First-principles data

Co substituting for Si at the coincidence interface of B20 CoSi(001) with two sheets of graphene, most stable site, one antisite atom per 0.77 nm², matched at 4:15 surface cells, rotated by 15°, graphene strained by 0.8% and -3%
functional: r2SCAN+rVV10
remark: an idealized interface, with no sites tried inside the graphene; the host has moments that may be an artifact; the interface was relaxed in a higher electronic state
minimum Co-Co interatomic distance measured from the antisite atom: 2.28 angstrom
d_min(Co-Si) at the antisite atom: 2.58 angstrom
QTAIM charge of the Co antisite atom: 0.20 e
Co antisite Hirshfeld magnetic moment: 1.88 μ_B
atomic volume of the Co antisite from Voronoi tessellation: 13.3 Å³

Co substituting for Si at the coincidence interface of B20 CoSi(001) with Ti(0001), most stable site, one antisite atom per 1.15 nm², matched at 6:15 surface cells, rotated by 0°, Ti strained by 3.4% and -0.5%
functional: r²SCAN
remark: an idealized interface, with no sites tried inside the Ti; the partner has distorted; a lower structure may exist; the host has moments that may be an artifact; the interface was relaxed in a higher electronic state
minimum Co-Co interatomic distance measured from the antisite atom: 2.37 angstrom
d_min(Co-Si) at the antisite atom: 2.39 angstrom
d_min(Co-Ti) at the antisite atom: 2.70 angstrom
QTAIM charge of the Co antisite atom: -0.05 e
Co antisite Hirshfeld magnetic moment: 1.71 μ_B
atomic volume of the Co antisite from Voronoi tessellation: 12.4 Å³